Simulation summary

| Crystal | System | Functional | Remark | (+1/-1) charge transition level above the VBM of GaN [eV] |
|---|---|---|---|---|
| missing nitrogen atom with 2 added hydrogen atoms near the interface of Si<sub>3</sub>N<sub>4</sub> with the polar faces of GaN | 1.5 Å into the amorphous Si3N4 from interface 1, the Ga face, (0001), of GaN against Si3N4 | HISS | one site in one model; the same calculation in HSE06 missed its lab check | 3.14 |